{"formula": "Mg3CdO4", "sg": "Cmmm", "xc": "mTASK", "effective mass of electrons [m_0]": 0.34}